First-principles data

formula; space group; case; method; remark; result
amorphous In-Ga-Zn oxide (In:Ga:Zn = 3:1:1); -; "O atom (bonded to 1 In and 3 Zn; 3.70 Å from the defect) at an O vacancy holding two H (charge 0; as two H on metals; the missing O was bonded to 2 In and 2 Zn; nearest metals Zn at 1.9 Å, In at 2.2 Å, Zn at 2.5 Å, In at 2.5 Å and Zn at 3.0 Å)"; DFT (r2SCAN); "not checked against measurements; a learned potential made the glass; with the core hole its sign may differ"; "initial-state O 1s binding-energy shift (relative to its element's mean in the defect-free film) -0.01 eV; initial-state O 1s binding-energy shift (relative to the same atom without the defect) -0.02 eV"
bare ruthenium(0001); -; "reaction Hf(NEtMe)4 → C12H31HfN4* + H* (by C-H scission; Hf(NEtMe)4 = tetrakis(ethylmethylamido)hafnium) at a full inhibitor layer of aniline (bound by aniline → C6H6N* + ½ H2; 1.9 per nm²), less one molecule per cell,, slab cell with a surface area of 1.57 nm²"; rev-vdW-DF2//r2SCAN+rVV10; not checked against measurements; "transition-state energy (relative to the separated reactants) -1.80 eV; activation barrier (from the adsorbed state) 0.53 eV; shift of the transition-state energy by the inhibitor (inhibited less uninhibited surface, each at its best site) 0.90 eV; reaction energy (from the separated reactants to the adsorbed products) -2.47 eV"
gaseous TiF4(NMe3)⁻; -; doublet, anion of: tetrafluoro(trimethylamine)titanium; ωB97X-D3(BJ); -; "shortest Ti-F distance (center to ligand) 1.883 Å; longest Ti-F distance (center to ligand) 1.896 Å; Ti-N distance 2.413 Å; smallest F-Ti-F angle 95 degrees; largest F-Ti-F angle 123 degrees; smallest F-Ti-N angle 81 degrees"
gaseous SiI; -; name: iodosilylidyne radical; binary-encounter-Bethe (BEB) theory on Hartree-Fock orbitals with an ωB97M-V threshold; not checked against measurements; "electron-impact ionization rate coefficient (Maxwellian electrons, kT = 2 eV) 1e-15 m³/s; electron-impact ionization rate coefficient (Maxwellian electrons, kT = 3 eV) 5.5e-15 m³/s; electron-impact ionization rate coefficient (Maxwellian electrons, kT = 5 eV) 2.5e-14 m³/s; electron-impact ionization rate coefficient (Maxwellian electrons, kT = 10 eV) 9.7e-14 m³/s"
bare cobalt(0001); -; "reaction [C2H5O]* + HfCl4 → Cl* + [C2H5O]HfCl3 at a full inhibitor layer of ethanol (bound by EtOH → C2H5O* + ½ H2; 5.4 per nm²), less one molecule per cell,, slab cell with a surface area of 1.47 nm²"; r2SCAN+rVV10; the reference layer relaxed to a lower form; "reacting Hf-O distance at the transition state 3.27 Å; reacting Hf-Cl distance at the transition state 2.57 Å; reacting Cl-Co distance at the transition state 2.43 Å; reacting O-Co distance at the transition state 2.08 Å"
rearranged form of amorphous Al2O3 with OH, after adsorbing 5.4 HF per nm²; -; reaction HF(g) → HF(surface, split or whole), 1.11 nm² cell; rev-vdW-DF2//r2SCAN+rVV10; "not checked against measurements; a rebuilt layer, which a real surface needn't reach; one patch of a glass that a learned potential made"; "mean reaction energy (from zero up to this coverage) -1.22 eV; mean reaction energy (from 3.6 per nm² up to this coverage) -0.96 eV"
gas-phase reaction Sn(OMe)4 → Sn(OMe)3 + OMe; -; -; a collision-limit estimate on ωB97M-V//PBE0-D3(BJ); not checked against measurements; "log10 of an upper bound on the high-pressure rate constant in s⁻¹ (200 °C) -13.7; log10 of an upper bound on the high-pressure rate constant in s⁻¹ (300 °C) -7.9; log10 of an upper bound on the high-pressure rate constant in s⁻¹ (400 °C) -3.9"
gaseous SnOF⁺; -; singlet, cation of: fluorooxotin; ωB97X-D3(BJ); a ground state's spin is unsure; zero-point energy 0.118 eV
the Σ5 (670)/(9-20)[001] asymmetric tilt grain boundary in fcc Cu; -; -; PBEsol + Landauer transport; the same calculation in r2SCAN missed its lab check; "specific resistance 0.194 fΩ m²; mean electron reflection probability (incident from the (670) grain) 19.6 %; mean electron reflection probability (incident from the (9-20) grain) 17.0 %; Landauer conductance per area 0.9433 ×10¹⁵ S/m²"
Pd₂Si; P-62m; V_Pd-V_Si divacancy; DFT (r2SCAN); "not checked against measurements; the vibrations may not be converged with the k-points; a lower path may exist; may depend on the cell's size; the crystal distorts easily, so it may depend on the cell; may be far off, as the crystal is nearly unstable"; Vineyard attempt frequency (in the basal plane) 140 THz
layer of atomic O on the Si-terminated CoSi2(111) surface; -; 4.0 × 10¹⁴ O atoms/cm²; BEEF-vdW on rescaled rev-vdW-DF2 geometries; "the same calculation in rev-vdW-DF2 missed its lab check on pure metals; the thin clean slab is slightly more stable with its upper planes slid"; mean adsorption energy per O atom (O taken from gaseous H2O minus H2, negative if exothermic) -0.22 eV
SiHClBr₂⁻(g) → SiClBr₂⁻(g) + H(g); -; -; ωB97M-V//ωB97X-D3(BJ); not checked against measurements; dissociation energy at 0 K 1.48 eV
ZnInGaO₄; R3m; K substitutional on Ga; hybrid DFT (HSE06); "may be too deep; the host's gap may be too narrow"; "transition level above valence band (0/-1) 0.29 eV; transition level below conduction band (0/-1) 2.75 eV; transition level above valence band (-1/-2) 1.51 eV; transition level below conduction band (-1/-2) 1.53 eV"
cubic diamond (C); -; Ge–vacancy pair, total spin moment of 1 μB in the +1 charge state and 2 μB in the 0 charge state; DFT (r2SCAN); this method missed its lab check; "transition level above valence band (+1/0) 0.20 eV; transition level below conduction band (+1/0) 4.16 eV"
two-atom system of uncharged C and Bi in free space; -; pair energy minus the sum of the isolated-atom energies, lowest state found; scalar-relativistic Hartree-Fock; "not checked against measurements; lacks spin-orbit coupling, which matters here"; "interaction energy (1.4 Å apart) 11.19 eV; interaction energy (1.5 Å apart) 6.301 eV; interaction energy (1.6 Å apart) 3.154 eV; interaction energy (1.8 Å apart) -0.003 eV; interaction energy (2 Å apart) -0.971 eV"
O interstitial in amorphous In-Ga-Zn-O (In:Ga:Zn = 1:4:1); -; site forming a peroxide O–O dimer in charge state 0, first O bound to In (2.19, 2.19 Å), second to Ga (1.87 Å) and In (2.27 Å), Fermi energy at the conduction band edge, with respect to ½O₂; DD-PBE0; "a learned potential made the glass; not checked against measurements, and a related check on crystals missed; one site in one model"; formation energy (charge 0) 0.40 eV